Cd8Te7Se [F-43m] was studied in HSE06, where its theoretical electronic band gap equals 1.39 eV.
MgBeAlNbN4 [Pc] was studied in HSE06, where its theoretical electronic band gap equals 4.23 eV.
CoThCl6 [C2/c] was studied in HSE06+D3, where its theoretical electronic band gap equals 4.19 eV.
NaCuMnSe2 [P3m1] was studied in HSE06, where its theoretical electronic band gap equals 1.77 eV.
Within evGW0, Hf2N2Te [Cmc2_1] is found to have a theoretical electronic band gap of 2.64 eV.
P3N5 [P2_1/c] was studied in HSE06, where its theoretical electronic band gap equals 4.85 eV. Measurements on P3N5 (amorphous) find an optical gap of 5.1 eV (film, approximate value).
La4CuTi2O11 [P4/mmm] was studied in HSE06, where its theoretical electronic band gap equals 2.53 eV.
MgTiO2 [P63/mmc] was studied in HSE06, where its theoretical electronic band gap equals 1.76 eV.
SiO(SO3) [P3m1] was studied in r2SCAN+rVV10, where its theoretical electronic band gap equals 4.41 eV.
AgNiPS4 [Pna21] was studied in r2SCAN+rVV10, where its theoretical electronic band gap equals 0.72 eV.
Within HSE06, La2CuTiO6 [C2/c] is found to have a theoretical electronic band gap of 3.00 eV.
Within r2SCAN, GaSbO4 [Pnc2] (spin polarization neglected) is found to have a theoretical electronic band gap of 2.13 eV.
NbV7Te8 [C2/m] was studied in HSE06, where its theoretical electronic band gap equals 0.86 eV.
AlCrO3 [P321] was studied in r2SCAN+U, where its theoretical electronic band gap equals 2.66 eV.
Within r2SCAN+rVV10, Sc2Se3 [P-31m] is found to have a theoretical electronic band gap of 0.52 eV. In the lab, Sc2Se3 (Fddd) shows a band gap of 2.13 eV.
BPO4 [Pc] was studied in r2SCAN0, where its theoretical electronic band gap equals 10.46 eV.